Calculated properties

| Crystal | Method | Remark | Result |
|---|---|---|---|
| amorphous Ge39Te34S27 | r2SCAN with HSE06's shift | a learned potential made the glass; this method failed a lab check: Tauc gap, between like materials | calculated Tauc gap 0.764 eV |
| amorphous Ga23Se70Te7 | r2SCAN+rVV10 | a learned potential made the glass; this method failed its lab check; its conductivities tend to be low | Allen-Feldman thermal conductivity (600 K) 0.157 W/(m K) |
| amorphous Te0.88Ga0.12 | r2SCAN+rVV10 | a learned potential made the glass | density 5.63 g/cm³ |
| amorphous La0.43Ga0.37Nb0.2Ox | r2SCAN+rVV10 | a learned potential made the glass | harmonic heat capacity (100 K) 0.187 J/(g K); harmonic heat capacity (150 K) 0.268 J/(g K); harmonic heat capacity (200 K) 0.327 J/(g K); harmonic heat capacity (250 K) 0.371 J/(g K); harmonic heat capacity (300 K) 0.402 J/(g K); harmonic heat capacity (400 K) 0.442 J/(g K) |